Calculated properties

The (11-20) surface of Pt2PdGe4 (space group R-3m) (4.0 Å film) was studied in hybrid DFT (HSE06) (remark: doubtful: it includes the strain energy of another functional's geometry), where its surface energy equals 0.95 J/m².
The (001) surface plane of YCoAl2 (space group Cmcm) (3.5 Å film) was studied in PBEsol+DMFT, where its largest lasting moment of a d shell in the paramagnet equals 0.175 μB, its largest instantaneous moment of a d shell equals 1.399 μB and its mass enhancement of the quasiparticles equals 1.129.
Au2CuSn3 (space group C2/m) was studied in DFT (r2SCAN), where its volume equals 21.5 Å³ per atom.
A neutral missing Zr atom (VZr) in Sc3ZrSn2 (space group P-4m2) (24-atom cell) was studied in r²SCAN+SOC (remark: doubtful: the average over energy may be far from the value at the Fermi level itself, and can even change the other way), where its density of states within about 0.4 eV of the Fermi level equals 0.869 states/eV per atom.
The (001) surface of Ta (space group Im-3m) (8.2 Å film) was studied in DFT (PBEsol), where its work function equals 3.89 eV. When the (001) surface of Ta (Im-3m) is measured, the work function is 4.15 eV (single crystal, (001) face).
The (100) surface of BaMg2AgZn (space group I4mm) (4.6 Å film) was studied in HISS, where its computed band gap equals 0.00 eV.
Within DFT (r2SCAN), the (010) surface plane of Y5SiSe5 (space group C2/m) (8.5 Å film) is found to have a density of states within about 0.2 eV of the Fermi level of 0.331 states/eV per atom.
Neutral antisite S on the Ag sublattice (SAg) in chalcopyrite-type silver iron disulfide (40-atom cell, from the pure elements) was studied in DFT (LDA) (remark: doubtful: it includes the strain energy of another functional's geometry), where its formation energy equals 0.80 eV.
Si-site P (PSi) (site 9 of 10) in Sn3GeSi10 (space group Cm) (1 in 50) was studied in DFT (r2SCAN), where its lattice constant a equals 13.32 Å, its lattice constant b equals 4.015 Å, its lattice constant c equals 12.05 Å, its mean distance from the doped site to its 4 nearest neighbours equals 2.378 Å and its change in volume per atom equals -0.268 %.
The (100) surface of Ni3Fe (space group P4/nmm) (4.9 Å film) was studied in SOGGA, where its work function equals 4.39 eV.
Within hybrid DFT (HSE06), cotunnite-type manganous fluoride (space group Pnma) (remark: not the ground state) is found to have a lattice constant a of 5.478 Å, a lattice constant b of 3.543 Å, a lattice constant c of 7.016 Å, a density of 4.533 g/cm³, a mean distance to the nearest neighbour of 2.119 Å and a shortest distance between two atoms of 2.114 Å. In experiments on MnF2 (rutile, P42/mnm), the density is 3.925 g/cm³ (X-ray lattice constants).
Cd-site Zn (ZnCd) (site 1 of 4) in Cd6S5Se (space group R3) (1 in 12) was studied in DFT (r2SCAN), where its lattice constant a equals 7.205 Å, its lattice constant c equals 20.31 Å, its mean distance from the doped site to its 4 nearest neighbours equals 2.387 Å and its change in volume per atom equals -2.091 %.
ZrCu5Al7 (space group C2) was studied in DFT (LDA), where its density of states within about 0.4 eV of the Fermi level equals 0.258 states/eV per atom.
Within HISS, neutral antisite vanadium on the Ag sublattice in KAg2FeV2O8 (space group P-3) (42-atom cell) (remark: not the ground state; doubtful) is found to have a computed widest gap near the Fermi level of 2.052 eV.
Within DFT (r2SCAN), the (100) surface plane of ordered GaP0.5As0.5 (space group Pca21) (10.2 Å film) is found to have an electron affinity of 4.04 eV.
Within r²SCAN+D3(BJ), the neutral vanadium self-interstitial in VPd3Au12 (space group P4/mmm) (32-atom cell) is found to have a spin polarisation near the Fermi level of 8.33 %, a net spin moment of the cell of 3.071 μB and a largest spin moment on one atom of 2.693 μB.
Within hybrid DFT (HSE06), N-site Cl (ClN) in γ-trigermanium tetranitride (space group Fd-3m) (6.25% Cl) (remark: doubtful) is found to have a computed widest gap near the Fermi level of 0.716 eV.
Se-site P (PSe) (site 3 of 4) in ordered W0.75Mo0.25S0.5SeTe0.5 (space group P3m1) (1 in 12) was studied in rev-vdW-DF2, where its substitution energy equals 0.99 eV.
Within HSE12s, the (001) surface plane of SrPd4Si2 (space group P42/mnm) (5.6 Å film) is found to have a computed band gap of 0.00 eV.
Within DFT (r2SCAN), the (0001) surface plane of gold (space group R-3m) (7.1 Å film) is found to have a mean distance to the nearest neighbour of 2.890 Å, a distance between the film's outermost nuclei of 4.844 Å and a shortest distance between two atoms of 2.890 Å.
Ta3WRu2 (space group P4/mmm) was studied in DFT (PBEsol) (remark: without LO-TO splitting), where its highest zone-center phonon equals 203 cm⁻¹.
A neutral Ge vacancy (site 3 of 3) in SrGe2 (space group Pnma) (24-atom cell) was studied in hybrid DFT (HSE06), where its computed gap between filled and empty levels equals 0.169 eV.
The (100) surface plane of LaY4P5 (space group Immm) (8.0 Å film) was studied in DFT (r2SCAN), where its mean distance to the nearest neighbour equals 2.731 Å, its distance between the film's outermost nuclei equals 6.223 Å and its shortest distance between two atoms equals 2.669 Å.
A neutral K vacancy (10-fold site) in K2P3 (space group Fddd) (40-atom cell) was studied in DFT (r2SCAN), where its mean outward shift of the defect site's first shell of neighbours equals 0.009 Å and its largest shift of a host atom equals 0.103 Å.
CuAsSe2 (space group Pnma) was studied in rVV10, where its lattice constant a equals 6.332 Å, its lattice constant b equals 3.923 Å and its lattice constant c equals 15.06 Å.
A film, in (100) orientation, of ScHf2Zn9 (about 8 Å thick (on the ordered crystal's own axes), with Hg for the outermost Zn) was studied in DFT (r2SCAN), where its computed band gap equals 0.00 eV.
Within DFT (r2SCAN), the (100) surface plane of Sc5GeTe4 (space group I4/m) (9.1 Å film) is found to have a surface energy of 0.82 J/m².
Within BLYP, a film, in (0001) orientation, of TaRu3 (about 9 Å thick) is found to have a work function of 3.97 eV.
Nb-site Mo (MoNb) in bismuth orthoniobate (space group C2/c) (1 in 4) was studied in PBEsol+SOC, where its net spin moment of the cell equals 0.971 μB, its largest spin moment on one atom equals 0.680 μB and its largest orbital moment on one atom, in size equals 0.045 μB.
Ba3Ag7In2 (space group R-3m) was studied in PET-OMat-S (machine-learned potential), where its shear modulus (Hill average) equals 5.12 GPa, its Young's modulus (Hill average) equals 14.59 GPa, its Poisson's ratio (Hill average) equals 0.426, its longitudinal speed of sound in a polycrystal equals 2.357 km/s, its transverse speed of sound in a polycrystal equals 0.844 km/s and its elastic Debye temperature equals 95.27 K.
Within DFT (LDA), neutral antisite P on the Mn sublattice (PMn) in MnNi5P (space group P4/mmm) (28-atom cell) is found to have a density of states within about 0.4 eV of the Fermi level of 0.591 states/eV per atom, a spin polarisation near the Fermi level of 26.31 %, a net spin moment of the cell of 13.4 μB and a largest spin moment on one atom of 3.373 μB.
Within DFT (PBEsol), Ca2AsH (space group P4/nmm) is found to have a volume of 19.3 Å³ per atom.